[DFT-r2SCAN] a-InGaZnO4 (cooling rate 3 K/ps), O atom (of a hydroxyl; neighbours Ga at 1.94 Å (which has 4 O), Zn at 2.08 Å (4 O), In at 2.46 Å (5 O); H at 0.979 Å; 0.98 Å from the defect) at interstitial H (charge -1; as a hydroxyl; nearest metals Ga at 2.4 Å, In at 2.4 Å, Zn at 2.4 Å, In at 2.7 Å and Ga at 3.4 Å) (remark: not checked against measurements; a learned potential made the glass; metals trap two of the electrons, and in HSE06 such forms are almost never as stable as charge +1; includes a lasting rearrangement of the glass; without the cell's charged background, about 0.2 eV higher per unit of positive charge; with the core hole its sign may differ): O 1s BE shift (initial state only) vs. mean O BE of the defect-free film = 1.57 eV, initial-state ΔBE(O 1s) vs. the same atom without the defect = 1.39 eV
[DFT-r2SCAN] amorphous indium gallium zinc oxide with an atomic ratio of In:Ga:Zn = 1:3:6, O atom (bonded to 2 Ga and 1 Zn; 2.87 Å from the defect) at interstitial H (charge -1; as a hydroxyl; nearest metals Zn at 2.5 Å, Zn at 2.6 Å, Zn at 2.7 Å, Ga at 2.8 Å and Ga at 2.8 Å) (remark: not checked against measurements; a learned potential made the glass; metals trap two of the electrons, and in HSE06 such forms are almost never as stable as charge +1; without the cell's charged background, about 0.2 eV higher per unit of positive charge; with the core hole its sign may differ): O 1s BE shift (initial state only) vs. mean O BE of the defect-free film = 0.49 eV, initial-state ΔBE(O 1s) vs. the same atom without the defect = 0.10 eV
[DFT-r2SCAN] amorphous In-Ga-Zn oxide (In:Ga:Zn = 2:1:1), O atom (bonded to 2 In and 1 Ga; 3.27 Å from the defect) at interstitial H (charge +1; as a hydroxyl; nearest metals In at 2.6 Å, Ga at 2.6 Å, In at 2.7 Å, Ga at 2.8 Å and In at 2.8 Å) (remark: not checked against measurements; a learned potential made the glass; without the cell's charged background, about 0.2 eV higher per unit of positive charge; with the core hole its sign may differ): O 1s BE shift (initial state only) vs. mean O BE of the defect-free film = -0.80 eV, initial-state ΔBE(O 1s) vs. the same atom without the defect = -0.01 eV
[DFT-r2SCAN] amorphous oxide of Ga and Zn in the atomic ratio 1:2, O atom (bonded to 1 Ga and 3 Zn; 3.42 Å from the defect) at interstitial H (charge +1; as a hydroxyl; nearest metals Zn at 2.3 Å, Zn at 2.4 Å, Ga at 2.5 Å, Zn at 2.5 Å and Zn at 2.6 Å) (remark: not checked against measurements; a learned potential made the glass; without the cell's charged background, about 0.2 eV higher per unit of positive charge; with the core hole its sign may differ): O 1s BE shift (initial state only) vs. mean O BE of the defect-free film = -0.40 eV, initial-state ΔBE(O 1s) vs. the same atom without the defect = 0.05 eV
[DFT-r2SCAN] amorphous In-Ga-Zn oxide (In:Ga:Zn = 2:2:1), O atom (bonded to 3 In and 1 Zn; to 3 In without the defect; 3.26 Å from the defect) at interstitial H (charge +1; as a hydroxyl; nearest metals In at 2.4 Å, In at 2.6 Å, Ga at 2.7 Å, In at 3.1 Å and In at 3.3 Å) (remark: not checked against measurements; a learned potential made the glass; includes a lasting rearrangement of the glass; without the cell's charged background, about 0.2 eV higher per unit of positive charge; with the core hole its sign may differ): O 1s BE shift (initial state only) vs. mean O BE of the defect-free film = 0.71 eV, initial-state ΔBE(O 1s) vs. the same atom without the defect = 0.45 eV
[DFT-r2SCAN] amorphous indium gallium zinc oxide with an atomic ratio of In:Ga:Zn = 2:1:2, O atom (bonded to 1 In, 1 Ga and 2 Zn; 2.76 Å from the defect) at interstitial H (charge -1; as H on metal; nearest metals Zn at 1.6 Å, Zn at 1.7 Å, Ga at 2.8 Å, Zn at 3.3 Å and Ga at 3.3 Å) (remark: not checked against measurements; a learned potential made the glass; usually not the lowest form at this charge; without the cell's charged background, about 0.2 eV higher per unit of positive charge; with the core hole its sign may differ): O 1s BE shift (initial state only) vs. mean O BE of the defect-free film = 0.22 eV, initial-state ΔBE(O 1s) vs. the same atom without the defect = 0.07 eV
[DFT-r2SCAN] amorphous indium gallium zinc oxide with an atomic ratio of In:Ga:Zn = 4:2:3, O atom (bonded to 1 In, 1 Ga and 1 Zn; to 2 In, 1 Ga and 1 Zn without the defect; 2.60 Å from the defect) at an O vacancy (charge +2; the missing O was bonded to 1 In, 1 Ga and 1 Zn; nearest metals Zn at 2.2 Å, In at 2.2 Å, Ga at 2.3 Å, Zn at 3.3 Å and In at 3.4 Å) (remark: not checked against measurements; a learned potential made the glass; without the cell's charged background, about 0.2 eV higher per unit of positive charge; with the core hole its sign may differ): O 1s BE shift (initial state only) vs. mean O BE of the defect-free film = 0.33 eV, initial-state ΔBE(O 1s) vs. the same atom without the defect = -0.18 eV
[DFT-r2SCAN] amorphous indium gallium zinc oxide with an atomic ratio of In:Ga:Zn = 1:3:2, O atom (bonded to 1 In, 1 Ga and 1 Zn; 3.08 Å from the defect) at an O vacancy holding two H (charge +2; as one H on metal and a hydroxyl; the missing O was bonded to 2 Ga and 1 Zn; nearest metals Ga at 1.9 Å, Ga at 2.0 Å, Zn at 2.9 Å, Ga at 3.3 Å and Ga at 3.3 Å) (remark: not checked against measurements; a learned potential made the glass; without the cell's charged background, about 0.2 eV higher per unit of positive charge; with the core hole its sign may differ): O 1s BE shift (initial state only) vs. mean O BE of the defect-free film = -0.18 eV, initial-state ΔBE(O 1s) vs. the same atom without the defect = -0.12 eV
[DFT-r2SCAN] amorphous indium gallium zinc oxide with an atomic ratio of In:Ga:Zn = 3:1:2, O atom (bonded to 3 In and 1 Zn; 3.20 Å from the defect) at an O vacancy (charge +2; the missing O was bonded to 1 In and 2 Zn; nearest metals Zn at 2.2 Å, In at 2.6 Å, Zn at 2.9 Å, Zn at 3.2 Å and In at 3.2 Å) (remark: not checked against measurements; a learned potential made the glass; without the cell's charged background, about 0.2 eV higher per unit of positive charge; with the core hole its sign may differ): O 1s BE shift (initial state only) vs. mean O BE of the defect-free film = 0.14 eV, initial-state ΔBE(O 1s) vs. the same atom without the defect = 0.18 eV
[DFT-r2SCAN] amorphous indium gallium zinc oxide with an atomic ratio of In:Ga:Zn = 4:1:1, O atom (bonded to 2 In and 2 Ga; 2.84 Å from the defect) at an O vacancy (charge +2; the missing O was bonded to 2 In and 1 Ga; nearest metals In at 2.1 Å, In at 2.2 Å, Ga at 2.2 Å, In at 3.2 Å and In at 3.9 Å) (remark: not checked against measurements; a learned potential made the glass; without the cell's charged background, about 0.2 eV higher per unit of positive charge; with the core hole its sign may differ): O 1s BE shift (initial state only) vs. mean O BE of the defect-free film = 0.45 eV, initial-state ΔBE(O 1s) vs. the same atom without the defect = 0.52 eV
[DFT-r2SCAN] amorphous indium gallium zinc oxide with an atomic ratio of In:Ga:Zn = 1:1:4, O atom (bonded to 1 In and 3 Zn; 3.35 Å from the defect) at an O vacancy (charge +2; the missing O was bonded to 1 In, 1 Ga and 2 Zn; nearest metals Zn at 1.7 Å, Zn at 2.1 Å, Ga at 2.3 Å, In at 2.7 Å and Zn at 3.1 Å) (remark: not checked against measurements; a learned potential made the glass; without the cell's charged background, about 0.2 eV higher per unit of positive charge; with the core hole its sign may differ): O 1s BE shift (initial state only) vs. mean O BE of the defect-free film = 0.10 eV, initial-state ΔBE(O 1s) vs. the same atom without the defect = 0.09 eV
[DFT-r2SCAN] amorphous indium gallium zinc oxide with an atomic ratio of In:Ga:Zn = 5:1:6, O atom (bonded to 1 In, 1 Ga and 1 Zn; 3.00 Å from the defect) at an O vacancy holding one H (charge -1; as H on metal; the missing O was bonded to 1 In, 1 Ga and 1 Zn; nearest metals Ga at 1.6 Å, In at 2.2 Å, Zn at 2.9 Å, In at 3.3 Å and In at 3.5 Å) (remark: not checked against measurements; a learned potential made the glass; it may ionize in a larger cell; metals trap two of the electrons, and in HSE06 such forms are almost never as stable as charge +1; without the cell's charged background, about 0.2 eV higher per unit of positive charge; with the core hole its sign may differ): O 1s BE shift (initial state only) vs. mean O BE of the defect-free film = 0.19 eV, initial-state ΔBE(O 1s) vs. the same atom without the defect = 0.07 eV